First-principles data

Formula & Case & Method & Remark & Reverse activation barrier from the separately adsorbed products [eV] \\
\hline
breakdown of CH$_{3}$OH* into CH$_{3}$* and OH* on an Mo(110) surface carrying a preadsorbed F layer of 7.1 atoms per nm² & 1.12 nm² cell & r2SCAN+rVV10//rev-vdW-DF2 & the same calculation in rev-vdW-DF2 missed its lab check on clean surfaces' barriers; the layer rearranges into a higher form than its reference, and a lower one may exist; the barrier may be too high, as the path starts above the reactants' lowest state & 2.94 \\